Simulation summary

Q: What does HSE06 give for interstitial Si in 3R-MoS2 (R3m) (with the pure elements as reservoirs) (remark: a lower state may be missing; not checked against measurements)?
A: The midgap formation energy is 3.19 eV, the lowest-formation-energy charge state at midgap is 2 e, the defect formation energy ΔH$_D$,q (q = +2, E$_F$ = E$_V$) is 1.85 eV and the defect formation energy ΔH$_D$,q (q = 0, E$_F$ = E$_V$) is 3.91 eV.

Q: What does r²SCAN give for an O atom (bonded to 1 In, 1 Ga and 1 Zn; to 1 In, 2 Ga and 1 Zn without the defect; 3.89 Å from the defect) at interstitial H (charge -1; as a hydroxyl; nearest metals Zn at 2.6 Å, In at 2.6 Å, In at 2.7 Å, Ga at 3.0 Å and In at 3.4 Å) in amorphous InGaZnO4 (cooled at 270 K/ps) (remark: such values missed their lab check; a learned potential made the glass; metals trap two of the electrons, and in HSE06 such forms are almost never as stable as charge +1; the sign means little, as η is near 1)?
A: The ¹⁷O C_Q is -3.99 MHz and the EFG tensor asymmetry is 0.94.

Q: What does rev-vdW-DF2//r2SCAN+rVV10 give for the reaction [CH2O]* + Mo(cht)(CO)3 → [CH2O]Mo(cht)(CO)2* + CO (Mo(cht)(CO)3 = tricarbonyl(cycloheptatriene)molybdenum) at a full inhibitor layer of trimethoxy(propyl)silane (bound by Si(nPr)(OMe)3 → SiC5H13O2* + CH2O* + ½ H2; 2.0 per nm²) on bare (110) face of molybdenum (slab cell with a surface area of 1.54 nm²) (remark: not checked against measurements; a spectator ligand has slipped on or left its metal)?
A: The E(adsorbed products) − E(separated reactants) is 1.48 eV and the E(separated products) − E(separated reactants) is 2.67 eV.

Task: estimate the PBEsol ΔSCF on r2SCAN+rVV10 geometries result for an F atom (bonded to Al of the surface) of reacted SiF4 (split into F3Si (on Al and N) and F (on Al)) on bare (10$\bar{1}$0) face of AlN (adsorbed at a surface density of 1.08 × 10¹⁴ per cm²) (remark: its lab check passed, but had no case like this; other products may be lower).
Answer: F 1s XPS binding energy referred to the vacuum level of the surface before adsorption and calibrated to a single measured peak 689.98 eV

Task: estimate the rev-vdW-DF2 on r2SCAN+rVV10 geometries result for 1T-PtS$_2$ monolayer, free-standing, with adjacent upper-face and lower-face S vacancies at minimum separation and one Cr atom (remark: the same calculation in r2SCAN+rVV10 missed its lab check; may not be converged; the empty opening is metastable; the highest hop lies on one face, not in the crossing).
Answer: ΔE$_{TS}$ for atom permeation, referenced to the gas-phase atom -2.98 eV and transition-state energy of through-layer migration, adatom on the pristine layer as reference -1.10 eV

Q: What does r2SCAN+rVV10 give for SiH3(NMe2) adsorbed on bare rutile TiO2(110) (coverage 0.87 per nm², reacted: its Si on 2 O, rearranged, and in the adsorbate 1 Si-H bond opened and 1 N-H bond formed) (remark: not checked against measurements; electrons probably enter the slab's conduction band, so it's sensitive to the cell and method; depends on the slab's thickness; other products may be lower)?
A: The reaction energy for chemisorption from the gas, with reaction at the surface (negative = exothermic) is -2.16 eV.

Q: What does rev-vdW-DF2 give for EtSH/Cu(111) (clean surface) (coverage 1.14 × 10¹⁴ cm⁻², molecular state)?
A: The closest bonding distance of adsorbate S to surface Cu is 2.36 angstrom.

Q: What does optB88-vdW//r2SCAN+rVV10 give for the reaction BuSH → SBu* + H* (by S-H scission, with the H going to the surface's N; BuSH = butanethiol) on bare (100) face of TiN (slab cell with a surface area of 1.16 nm²) (remark: not checked against measurements)?
A: The E(adsorbed products) − E(separated reactants) is -0.99 eV.

Q: What does HSE06 on r2SCAN geometries give for an In atom (neighbours O at 2.05, 2.16, 2.16, 2.21 and 2.38 Å; nearest metal Zn at 3.19 Å; 2.38 Å from the defect) at an O vacancy (charge +2; the missing O was bonded to 3 In and 1 Ga; nearest metals In at 2.0 Å, In at 2.4 Å, In at 2.7 Å, Ga at 2.9 Å and In at 3.2 Å) in amorphous In-Ga-Zn oxide (In:Ga:Zn = 4:2:3) (remark: such values missed their lab check, which had only other elements; a learned potential made the glass; the sign means little, as η is near 1)?
A: The quadrupole coupling constant C_Q of ¹¹⁵In is -295 MHz and the EFG tensor asymmetry is 0.91.

Task: estimate the RPBE//rev-vdW-DF2 result for dissociation of adsorbed Al(CH$_3$)Br$_2$ into adsorbed Al(CH$_3$)Br and an adsorbed Br atom on Al-terminated γ-TiAl(110).
Answer: activation energy from the adsorbed reactant 0.13 eV and E$_{TS}$ relative to the gas-phase reactant -0.86 eV

Q: What does RPBE//rev-vdW-DF2 give for protonation of adsorbed acac by CH$_3$OH* to form Hacac* and CH$_3$O* on Ru(10$\bar{1}$1) (Hacac: acetylacetone (enol), acac: acetylacetonate)?
A: The transition-state energy relative to the separately adsorbed reactants is 0.58 eV.

Q: What does transition-state theory on optB88-vdW//r2SCAN+rVV10 (no better than guessing on published processes) give for the initial uptake of tetrakis(dimethylamido)hafnium after the inhibitor C6H6 (100 Pa; a layer with a one-molecule gap in each cell wherever it stays) on clean W(110) compared with amorphous HfO$_2$ with an OH density of 6.7 nm⁻² (precursor partial pressure 10 Pa) (remark: r2SCAN+rVV10 missed its lab check on sticking probabilities; first steps on ideal surfaces, not a film's selectivity; one patch of a glass that a learned potential made; this approach missed its lab check on selectivity; uptake on W(110) is rough)?
A: The lg of the substrate-to-substrate uptake rate ratio, W(110) divided by HfO$_2$, T = 150 °C is -2.4, the lg of the substrate-to-substrate uptake rate ratio, W(110) divided by HfO$_2$, T = 250 °C is -4.0 and the lg of the substrate-to-substrate uptake rate ratio, W(110) divided by HfO$_2$, T = 350 °C is -5.0.

Q: What does r2SCAN-D4/SMD//B3LYP-D4 give for the aqueous cleavage of the Si-Si bond of SiH-Si at a corner of a ten-atom cage cut from silicon and capped with H, as on a (111) face (a cluster model of silicon) by water (in neat water with 3 additional explicit waters, associative route) (remark: this method missed its lab check)?
A: The free energy of the pre-reaction complex with respect to the isolated reactants at 25 °C is 21.4 kJ/mol, the Gibbs energy change from the separated reactants to the first intermediate (adduct) at 25 °C is 106.6 kJ/mol, the free energy of the second transition state (Si–Si bond breaking) with respect to the isolated reactants at 25 °C is 127.1 kJ/mol, the ΔG(separated reactants → Int2) at 25 °C, with the bond cleaved and a new substituent on the central atom is 123.1 kJ/mol and the Gibbs free energy of the product complex relative to the separated reactants at 25 °C is -14.3 kJ/mol.

Q: What does r²SCAN give for an extra Ga atom in phosphosilicate glass with one P to eight Si (charge +3, Fermi level at mid-gap, mean over cells' lowest sites) (remark: not checked against measurements; the glass is a bond-switching model)?
A: The solution energy relative to bulk Ga is 5.25 eV and the solution energy (atomic Ga reference) is 2.41 eV.

Task: estimate the detailed balance with unit sticking on r2SCAN+rVV10//rev-vdW-DF2 result for Cu(hfac)(cod) adsorbed on Al-terminated θ-CuAl2(001) (cod: 1,5-cyclooctadiene, hfac: hexafluoroacetylacetonate) (remark: the same calculation in rev-vdW-DF2 missed its lab check on binding energies; a bond is so stretched that an adsorbate may be little more than its pieces; some starts fell apart, so it may be short-lived).
Answer: log10 of the desorption rate constant in s⁻¹ at 200 °C -15.3, log10 of the desorption rate constant in s⁻¹ at 300 °C -9.3 and log10 of the desorption rate constant in s⁻¹ at 400 °C -5.1

Q: What does B3LYP-D4/C-PCM with no outer waters give for aqueous [AsO2(H3SiO4)(OH)]⁻ (tetrahedral, singlet, ligand bound by 1 O, protonated at O ×3; ligand, in any protonation state: silicate)?
A: The bond distance R(As–O) to the ligand is 1.787 angstrom, the shortest bond length from As to oxo is 1.648 Å, the longest bond length from As to oxo is 1.668 Å and the As–O(hydroxide) bond distance is 1.773 angstrom.

Task: estimate the ωB97M-V//ωB97X-D3(BJ) result for gaseous AsCl⁻ (anion of: arsenic monochloride).
Answer: spin degeneracy of the electronic ground state 2

Task: estimate the PBE0-D3(BJ) result for gaseous In(dmap)3 (dmap: 1-dimethylamino-2-propoxo).
Answer: shortest In-O distance, centre to ligand 2.045 angstrom, longest In-O bond length, centre to ligand 2.076 angstrom, shortest In-N distance, centre to ligand 2.439 angstrom, longest In-N bond length, centre to ligand 2.583 angstrom, intrinsic atomic orbital charge on the central In 1.15 e and Q$_{Bader}$ of the central In 1.88 e

Q: What does HSE06 give for a germanium dangling bond back-bonded to three germanium atoms near the interface of SiO$_2$ with Ge(001) (0.7 Å into the Ge from interface 1, total charge +1, reaction: Ge-H + H on an anion → bare Ge + H2) (remark: one path at one site in one model; not checked against measurements)?
A: The E$_{TS}$ − E$_{FS}$ is 0.31 eV.

Task: estimate the ωB97M-V/SMD//B3LYP-D4 with 12 explicit outer waters plus a DLPNO-CCSD(T) correction found without them result for the aqueous equilibrium C2H6O2 ⇌ C2H5O2⁻ + H⁺ (ligand, in any protonation state: ethylene glycol) (remark: the method's mean absolute error on like measurements is 1.0 log units).
Answer: ionisation constant pKa at 25 °C 14.0

Task: estimate the r2SCAN with HSE06 band edges result for the point defect Cu$_{Ti}$ in tetragonal perovskite lead titanium oxide (at the chemical-potential limit giving the lowest formation energy, Δμ(Cu) = -0.47 eV, Δμ(Ti) = -8.05 eV (elemental references)) (remark: not checked against measurements).
Answer: defect formation energy ΔH$_D$,q (q = -1, E$_F$ = E$_V$) 2.59 eV, defect formation energy ΔH$_D$,q (q = -2, E$_F$ = E$_V$) 3.28 eV, defect formation energy ΔH$_D$,q (q = -3, E$_F$ = E$_V$) 5.36 eV and midgap formation energy 0.22 eV

Q: What does PBEsol give for carbon diffusing interstitially in Nb (niobium metal) (path: the lowest for long-range travel) (remark: an unconfirmed saddle; this method missed its lab check)?
A: The lowest principal value of the migration dipole tensor, P$_{saddle}$ − ⟨P$_{ground}$⟩ with the ground state averaged over its orientations (positive when it dilates the lattice) is -5.0 eV, the second-largest eigenvalue of the migration dipole tensor P$_{sad}$ − ⟨P$_{gs}$⟩, ground state averaged over its orientations, positive sign for dilation is 3.9 eV and the largest principal value of the saddle-point elastic dipole tensor relative to the orientationally averaged ground-state dipole tensor (positive for lattice expansion) is 3.9 eV.

Q: What does binary-encounter-Bethe (BEB) theory on Hartree-Fock orbitals with an ωB97M-V threshold give for gaseous SiF3(SMe) (name: trifluoro(methanethiolato)silane) (remark: not checked against measurements)?
A: The peak value of the total electron ionisation cross-section Q$_{ion}$ is 10.5 Å² and the peak position of the electron-impact ionization cross section is 90 eV.

Q: What does HSE06-D3//r2SCAN+rVV10 give for AsH$_3$(ads) on a-Al$_2$O$_3$, OH site density 7.2 /nm² (coverage 0.90 × 10¹⁴ cm⁻², molecular state) (remark: not checked against measurements; one small patch, and a learned potential made the glass; the surface is metastable, as it has a lower form)?
A: The E$_{slab}$+ads − E$_{slab}$ − E$_{ads}$,free is -0.48 eV.

Task: estimate the HSE06-D3(BJ)//r2SCAN+rVV10 result for the reaction Al* + 3 F* + 2 C2H6(g) → Al vacancy + AlF(C2H5)2(g) + 2 HF(g) at a top Al atom (originally bonded to 5 F) on amorphous form of AlF$_3$ (A = 1.39 nm² per surface cell) (remark: r2SCAN+rVV10 missed its lab check on which materials etch; one site of one small amorphous model).
Answer: energy change of the overall reaction per etched atom 7.67 eV

Task: estimate the ωB97X-D3(BJ) result for gaseous Mo(allyl)2 (name: bis(allyl)molybdenum) (remark: a ground state's spin is unsure).
Answer: zero-point vibrational energy (ZPVE) 3.821 eV

Task: estimate the r2SCAN on r2SCAN+rVV10 geometries result for a surface Hf atom (bonded to 6 O, and to O of the adsorbate; 1.9 Å below the adsorbate-free surface's top heavy atom) beside the adsorbed product of the step O-Hf(NEt2)3* + H2O → O-Hf(NEt2)2(OH)* + HNEt2 (earlier: Hf(NEt2)4 binds at O-H and loses NEt2 as HNEt2) on surface-hydroxylated m-HfO$_2$($\bar{1}$11) (2.3 OH_t and 2.3 OH_br per nm²) (adsorbed at a surface density of 0.76 × 10¹⁴ per cm²) (remark: the product may have lower forms).
Answer: ground-state QTAIM charge of Hf 2.66 e and Hf Bader charge (core-hole state, incl. hole charge) 2.81 e

Task: estimate the r²SCAN result for an excess Ru atom in non-crystalline Ti$_{42}$Si$_8$N$_{50}$ (initially placed in the largest voids and relaxed, averaged over sites) (remark: this method missed its lab check; a learned potential made the glass; some hops end in hardly any well; single hops understate the barrier to diffusion).
Answer: minimum single-hop barrier 0.94 eV and saddle-point energy of the lowest-barrier hop relative to bulk Ru 1.66 eV

Task: estimate the PBEsol result for the step along [1-10] on the (110) surface of WSi2 (C11b structure, unreconstructed, one layer high, from the vicinal (2 2 -1) surface with terraces 15.6 Å wide, lowest-energy edge termination in PBEsol at midway chemical potentials, whose least coordinated atom is Si with 5 neighbours, with 1 more Si atom per period than the crystal and its terraces would have, mean over the W atoms with 8 neighbours within 3.13 Å).
Answer: displacement u$_⊥$ from the bulk lattice site (normal to the vicinal plane, positive outwards) -0.13 angstrom, mean bond-length relaxation (d − d$_{bulk}$)/d$_{bulk}$ -1.3 % and ε$_d$ − E$_F$ (occupied states only) -2.38 eV

Q: What does binary-encounter-Bethe (BEB) theory on Hartree-Fock orbitals with an ωB97M-V threshold give for gaseous Zn(SH) (name: (sulfanyl)zinc) (remark: not checked against measurements)?
A: The peak value of the total electron ionisation cross-section Q$_{ion}$ is 7.45 Å² and the peak position of the electron-impact ionization cross section is 61 eV.

Q: What does PBEsol on rescaled r2SCAN geometries (VASP) give for Sb on As's site at the intrinsic stacking fault on (111) in GaAs (F-43m) (charge 0, relative to its site in the bulk) (remark: not checked against measurements)?
A: The relative defect energy ΔE at a hexagonal (h) site 0.4 Å from the fault mid-plane towards the anion-polar face is -0.025 eV and the site energy at 2.9 Å from the fault center toward the cation face (hexagonal stacking) is -0.016 eV.

Q: What does BEEF-vdW on rev-vdW-DF2 geometries give for an ordered monolayer of the carboxylic acid C19H38O2 (R-COOH → RCOO* + ½ H2, R = octadecyl) on Ir(111) (clean surface) (coverage 3.93 molecules nm⁻², 1 per surface cell) (remark: not checked against measurements; a thicker slab probably binds a little more strongly)?
A: The per-molecule reaction energy ΔE$_r$ (from the uncoated surface and gaseous reactant, ΔE$_r$ < 0 favorable) is -1.72 eV.